formula & symmetry & case & functional & defect bond length d_P-O from a single-k-point calculation in the 64-site supercell [Å] \\
\hline
zinc-blende InP & F-43m, no. 216 & O-P pair (O_{P}–P_{In}), +3 charge state, C_3v configuration & PBEsol at r²SCAN's lattice & 1.519 \\